Calculated properties

Task: estimate the PBEsol ΔSCF on r²SCAN+rVV10 geometries result for a Ru atom (bonded to 7 C, and to 2 Al of the surface) of intact adsorbed tricarbonyl(1,3-cyclohexadiene)ruthenium on pristine RuAl (110) facet (coverage 1.00 × 10¹⁴ cm⁻²) (remark: its lab check passed, but had no case like this; less sure for a transition metal in a compound).
Answer: XPS chemical shift of Ru 3d5/2 from the substrate component 1.54 eV